DFT results

With OFR2, we obtain for MoNi<sub>5</sub> (space group P-62m) (at 20 GPa) an electronic density of states near the Fermi level (within about 0.2 eV) of 1.056 states/eV per atom.
Calculations on MnFe<sub>2</sub>Pt<sub>2</sub>Co<sub>5</sub> (space group P4mm) with optB88-vdW yield an electronic density of states near the Fermi level (within about 0.2 eV) of 1.005 states/eV per atom, a spin polarisation near the Fermi level of -17.02 % and a maximum site-projected spin moment of 2.673 Bohr magnetons.
With PBEsol+SOC, we obtain for Ru2IrCo3Ni2 (space group Pmmm) (-1.5% biaxial strain in the (001) plane) an electronic density of states near the Fermi level (within about 0.2 eV) of 1.257 states/eV per atom, a maximum site-projected spin moment of 1.464 Bohr magnetons and a maximum absolute m<sub>orb</sub> over all atomic sites of 0.061 Bohr magnetons.
With LDA, we obtain for MoPdGe<sub>2</sub>Si<sub>2</sub> (space group R-3m) an electronic density of states near the Fermi level (within about 0.2 eV) of 0.567 states/eV per atom.